Computed values

r2SCAN meta-GGA predicts that amorphous W$_{36}$Si$_{14}$N$_{50}$ with one W atom replaced by Li (averaged over the different sites) (remark: a learned potential made the glass) has a Li Bader charge of 0.87 e, an atomic volume of Li from Bader analysis of 3.1 Å^3, a magnetic moment of Li of 0 μ_B and a nearest-neighbor distance of Li of 1.97 Å.